| Compound | Case | Method | Remark | Mean nearest-neighbour distance of chlorine [Å] | Shortest nearest-neighbour bond length at the chlorine atom [Å] | Longest bond length around Cl [Å] | off-centre displacement of chlorine [Å] | net magnetic moment per dopant [μ_B] | Mean NN distance dNN of the replaced atom (undoped host) [Å] |
|---|---|---|---|---|---|---|---|---|---|
| 2H-MoS2 (P63/mmc) with Cl on 1.56% of the S sites (5.8×10²⁰ cm⁻³) | bulk layered crystal, periodic array of neutral dopants, at the undoped r2SCAN+rVV10 lattice, site symmetry m | r2SCAN+rVV10 | not checked against measurements; another form is close in energy, and other methods may prefer it | 2.567 | 2.486 | 2.730 | 0.23 | 1 | 2.405 |